1. Ti2CB (space group P-3m1): DFT-PBEsol DOS within ~0.4 eV of EF 0.368 states/eV per atom, G_VRH 143.5 GPa, Young's modulus E in the Hill approximation 353.8 GPa, C11 413.4 GPa, C12 114.8 GPa, C13 142.8 GPa
2. TiO3 (space group R-3c), at the lattice parameters of IrO3: DFT-PBEsol DOS within ~0.4 eV of EF 0.577 states/eV per atom, spin polarization near the Fermi level -96.63 %, maximum spin magnetic moment on a single atom 0.662 μ_B
3. Ag6SbAsO8 (space group P23): mBEEF DOS within ~0.4 eV of EF 0.315 states/eV per atom
4. CrPd2Zn (space group Fmmm): DFT-r2SCAN DOS within ~0.4 eV of EF 0.512 states/eV per atom, G_VRH 57.14 GPa, Young's modulus E in the Hill approximation 151.9 GPa, highest Gamma-point phonon wavenumber of the calculated cell 240.8 cm-1, maximum spin magnetic moment on a single atom 3.595 μ_B, Poisson's ratio (Voigt–Reuss–Hill average) 0.329
5. LaPtSi3 (space group Fmm2): SOGGA DOS within ~0.4 eV of EF 0.306 states/eV per atom
6. NaTlFe2S4 (space group Cm): DFT-PBEsol (remark: not the ground state; doubtful) DOS within ~0.4 eV of EF 0.695 states/eV per atom, highest Gamma-point phonon wavenumber of the calculated cell 451.1 cm-1
7. In4PAsSb2 (space group Cm): DFT-r2SCAN DOS within ~0.4 eV of EF 0.053 states/eV per atom
8. YNbSe4 (space group C2/c): DFT-PBEsol DOS within ~0.4 eV of EF 0.178 states/eV per atom